Calculated properties

## hexagonal Ti4SnBiN2 in P-6m2, #187, point defect Fe_Bi, 1/4 substitution
r²SCAN results
remark: doubtful
total spin magnetic moment of the cell: 1.922 μB

## triclinic Bi4V2O11 in P-1, #2, point defect W_V, 1/4 substitution
TASK results
total spin magnetic moment of the cell: 1 μB

## FePt6Cu in Fm-3m, neutral Fe vacancy, 32-atom cell
r²SCAN results
remark: not the ground state; doubtful
total spin magnetic moment of the cell: 12.47 μB

## rhombohedral Be2Zn3S3Se2 in R3m, #160, point defect V_Zn^{0} (next to 3 S and 1 Se), 70 atoms per supercell
HSE06 results
remark: doubtful
total spin magnetic moment of the cell: 2 μB

## orthorhombic BaGa4O7 in Pmn21, #31, point defect Cd_Ga (site 1 of 2), 1/16 substitution
GGA-PBEsol results
total spin magnetic moment of the cell: 1 μB
largest local magnetic moment (spin contribution): 0.292 μB

## NaCa2AgBr6 in R3, In substituting for Ca (site 1 of 2), 1 in 6
PBEsol+SOC results
total spin magnetic moment of the cell: 0.999 μB
largest local magnetic moment (spin contribution): 0.334 μB
maximum absolute local orbital moment: 0.005 μB

## Sb4SSeTe4, point defect V_Sb^{0} (site 2 of 4) in a sheet, 20 atoms per supercell
revTPSS results
remark: doubtful
total spin magnetic moment of the cell: 0.000 μB
largest local magnetic moment (spin contribution): 0.000 μB

## Heusler MnCo2Si, point defect Zn_Co, 1/16 substitution
r²SCAN results
remark: doubtful
total spin magnetic moment of the cell: 39.77 μB

## orthorhombic SrMg2Ti2O7 in Imm2, #44, point defect Sr_i^{0}, 24 atoms per supercell
vdW-DF2 results
remark: doubtful
total spin magnetic moment of the cell: 0.000 μB
largest local magnetic moment (spin contribution): 0.000 μB

## cubic K2LaO6At in Fm-3m, #225, point defect Se_At, 1/4 substitution
TASK results
total spin magnetic moment of the cell: 1 μB
largest local magnetic moment (spin contribution): 0.151 μB

## trigonal Hf3ZrS2Se6 in P3m1, #156, point defect Br_S (site 1 of 2), 1/8 substitution
LDA results
remark: doubtful
total spin magnetic moment of the cell: 0.232 μB
largest local magnetic moment (spin contribution): 0.039 μB

## pyrite-type SnO2 in Pa-3, #205, point defect Mn_Sn, 1/16 substitution
r²SCAN results
total spin magnetic moment of the cell: 3 μB
largest local magnetic moment (spin contribution): 2.758 μB